| Crystal | Space group | Method | CaAgSb–CaAgBi mixing energy (Pnma endmembers as reference) [meV/atom] |
|---|---|---|---|
| calcium silver bismuth antimonide Ca4Ag4Bi3Sb | Pm | PBEsol0 | 0.676 |